{"formula": "CH3CH(CH3)OH* dissociation to CH3C(CH3)OH* + H* on CH2CHCH2/Rh(111) with 3.0 CH2CHCH2 species/nm²", "case": "1.01 nm² cell", "xc": "harmonic transition-state theory on rev-vdW-DF2", "remark": "this method missed its lab check on clean surfaces' barriers; may be too fast, as any rise to the separated fragments isn't counted", "log10 of the forward rate constant in s⁻¹ at 200 °C": 1.6, "log10 of the forward rate constant in s⁻¹ at 300 °C": 3.4, "log10 of the forward rate constant in s⁻¹ at 400 °C": 4.6, "base-10 logarithm of the reaction probability per incident gas molecule at 300 °C, if not blocked by the layer": -7.1}
{"formula": "reaction IrCp(CO)2* + O* → Ir(cyclo[CCHCHCHCH])(CO)2* + OH* on Ir(111) precovered with 5.0 O per nm²", "case": "1.61 nm² cell", "xc": "harmonic transition-state theory on r²SCAN+rVV10//rev-vdW-DF2", "remark": "the same calculation in rev-vdW-DF2 missed its lab check on clean surfaces' barriers; an adsorbate's ring lies on the surface, and has nearly left its metal; may be too fast, as any rise to the separated fragments isn't counted", "log10 of the forward reaction rate per site in s⁻¹ at unit coverages and 200 °C": 1.5, "log10 of the forward reaction rate per site in s⁻¹ at unit coverages and 300 °C": 3.7, "log10 of the forward reaction rate per site in s⁻¹ at unit coverages and 400 °C": 5.2}